When the reaction Si-H* + AlCl3 → Si-Cl* + AlHCl2 (ligand's swap with surface hydrogen) on Si(100)-(2×1) with a monolayer of hydrogen (one H on every dimerized Si) (1.18 nm² supercell) is calculated with r2SCAN+rVV10 (remark: its k-points omit Γ, so the gap may be too wide), the position of the reacted slab's lowest empty electronic state relative to E_vac after release of any product gas is -3.78 eV. When wurtzite GaN with Zn on 8.33% of the cation sites and Zr on 8.33% of the cation sites ((0001) film at -2% biaxial strain, one quasi-random Ga40Zn4Zr4N48 cell, uniform polarization reversal through the layered hexagonal structure) is calculated with DFT-LDA (remark: the same calculation in r2SCAN+rVV10 missed its lab check; real films switch at far lower fields), the intrinsic coercive field from max. dE/dP along the path, forward switching is 45.3 MV/cm and the intrinsic Ec from the steepest slope of the path (backward) is 43.6 MV/cm. When F_O in a-Ga2O3 (O site originally coordinated by three Ga atoms at 1.81, 1.87 and 1.92 Å) is calculated with r2SCAN meta-GGA (remark: a learned potential made the glass; not checked against measurements; one site in one model), the Fermi level, counted upwards from the conduction band minimum, at which the ion takes two electrons and parts into a neutral O vacancy and a distant ion (charge +1) is 0.13 eV. We ran rev-vdW-DF2 on the reaction SiH3Cl* → SiH3* + Cl* on Si-terminated NbSi2(10-12) precovered with 9.1 Cl per nm² (1.53 nm² cell) (remark: this method missed its lab check on clean surfaces' barriers; the layer has a lower arrangement that the search missed; the barrier may be too high, as the path starts above the reactants' lowest state; the surface itself rearranges; counts from the reactant's rearranged layer; the top may be too high, as its layer is in a higher form than the reactant's; the search may have missed a lower arrangement of the layer; may include a further rebuilding of the surface) and found that its ETS relative to the gas-phase reactant is 2.18 eV. We ran PBE0-D3(BJ)/SMD//B3LYP-D4 with no outer waters on the aqueous equilibrium [Ge(C6H4O2)(OH)3]⁻ + C6H6O2 ⇌ [Ge(C6H4O2)2(OH)(H2O)]⁻ + H2O (ligand, in any protonation state: catecholate) (remark: not checked against measurements, and ωB97M-V/SMD's mean absolute error on binding constants is 9.3 log units) and found that its decadic logarithm of Keq at 25 °C is 0.7. When the etch step *AsH + HF(g) → F (on 1 In) + *AsH-H (HF splitting its H-F bond; once the site has reacted with 1 HF) on unpassivated InAs(110) surface (1.57 nm² surface cell) is calculated with r2SCAN+rVV10 (remark: the saddle covers only a later part of the step; so low a frequency is only rough), the lower bound for the imaginary wavenumber at the transition state is 199 1/cm. We ran harmonic transition-state theory on RPBE//rev-vdW-DF2 on the reaction Al(CH3CH(CH2)CH3)2(EtCp)* → Al(CH3CH(CH2)CH3)2* + (EtCp)* on Al/Ru-terminated RuAl(110) (remark: an adsorbate's ring lies on the surface, and has nearly left its metal) and found that its log10 of the forward rate coefficient in s⁻¹ at 200 °C is 12.7, its log10 of the forward rate coefficient in s⁻¹ at 300 °C is 12.9 and its log10 of the forward rate coefficient in s⁻¹ at 400 °C is 13.1. When a C atom (in C8H13Pt; bonded to 3 H and Pt; one of 2 alike) of the adsorbed product of the step Pt(MeCp)Me3 → Pt(MeCp)Me2* + Me* on bare Cu(111) (coverage 1.14 per nm²) is calculated with PBEsol ΔSCF on r2SCAN+rVV10 geometries (remark: its lab check passed, but had no case like this; the product may have lower forms), the C 1s core-level binding energy (CLBE, Fermi-level reference, aligned to one measured peak) is 283.90 eV. When a Zn atom (bonded to 4 O at 1.93 to 2.06 Å) in amorphous Ga-Zn oxide (Ga:Zn = 1:5) (defect-free, quenched sample 5) is calculated with r2SCAN with semicore states (remark: such values missed their lab check; a learned potential made the glass), the electric quadrupole interaction constant C_Q(⁶⁷Zn) is 14.2 MHz. When single N2 on free-standing 1L 1H-MoS2 (one molecule) with one Mo and all six of its S neighbours missing is calculated with HSE06-D3(BJ) on r2SCAN+rVV10 geometries (remark: r2SCAN+rVV10 missed its lab check on the few such cases measured; the empty opening is metastable; the gas bonds to the opening on its way, and may stay there; the molecule can also react with the sheet; partly strain, at r2SCAN+rVV10's lattice constant), the energy barrier Eb for crossing the membrane from the physisorption well is 0.131 eV. When the band of the O-H stretch of weakly hydrogen-bonded OH bonded to Ga and In (one mode per cell) at the reacting site after the step O-Si(SiCl3)Cl2* + H2O → O-Si(SiCl3)Cl(OH)* + HCl (earlier: Si2Cl6 binds at O-H and loses Cl as HCl; SiCl3 = trichlorosilyl) on amorphous InGaZnO4 with 6.9 OH per nm² (1.2 nm² cell) is calculated with rev-vdW-DF2 (remark: one small patch, and a learned potential made the glass; the product may have lower forms), the average length of the stretching bonds is 0.979 Å. When a shorted capacitor of polar (Pca21) Hf0.5Zr0.5O2 (001) between VN(110) electrodes (8 cation planes thick, ordered alloy, rock-salt VN strained to fit the film, single domain, polarization counted from cubic fluorite) is calculated with PBEsol on r2SCAN+rVV10 geometries (remark: the same calculation in r2SCAN+rVV10 missed its lab check; the electrode is strained by up to 6.4%; an electrode reconstructed; an interface reacted; includes any change in the interface's bonding), the ΔΦB for electrons (P away from electrode − P toward electrode) is 0.10 eV. When diffusion of the interstitial O along the metastable form of the coincidence interface of Al3Sc(111) with N-terminated wurtzite AlN(000-1) (4:13 heterointerface supercell, azimuthal angle 13.9°, misfit strain of 3.2% and 3.2% accommodated in AlN) is calculated with r2SCAN meta-GGA (remark: this method missed its lab check; an idealized interface; the clean interface may be only metastable), the segregation energy referenced to the identical defect in bulk Al3Sc (negative values favor segregation) is -2.15 eV. We ran rev-vdW-DF2 on SiH3CH3 adsorbed on Si-terminated CoSi2(111) precovered with 9.9 Cl per nm² (surface cell area 1.12 nm²) (remark: the surface itself rearranges; the layer has a lower arrangement that the search missed; may include a further rebuilding of the surface) and found that its C-H bond length of the adsorbed species is 1.10 Å, its C-Si bond length of the adsorbed species is 1.88 Å and its d_max(Si-H) within the adsorbate is 1.50 Å. When titanium nitride (Fm-3m) (under (111)[1-10] shear, all other stress components relaxed) is calculated with r2SCAN meta-GGA (remark: past the first instability in r2SCAN), the stiffness of the softest long-wavelength acoustic mode at a shear strain of 21% is 44.5 GPa. When the formation of SiH(CH3)2(N(CH3)2) and GeH3CH3 by gas-phase ligand metathesis of Si(CH3)3(N(CH3)2) with GeH4 is calculated with ωB97M-V//ωB97X-D3(BJ), the Eckart tunneling correction factor for the highest transition state at 100 °C is 1.1, the Eckart tunneling correction factor for the highest transition state at 200 °C is 1.1, the Eckart tunneling correction factor for the highest transition state at 300 °C is 1 and the Eckart tunneling correction factor for the highest transition state at 400 °C is 1.